Computed values

Compound  Space group  System  Functional  Result
(101)-oriented Ca1 P1 Ru1 surface  P4/nmm  10.4 Å slab  HSE12  mean density of states in a window of roughly ±0.2 eV centred on E_F 0.498 states/eV per atom
(11-20)-oriented Cd1 Pb2 Se1 Te2 surface  P3m1  8.7 Å slab  hybrid DFT (HSE06)  mean nearest-neighbour distance 2.851 Å; z_max − z_min of the slab's atomic positions 7.612 Å; shortest interatomic distance 2.635 Å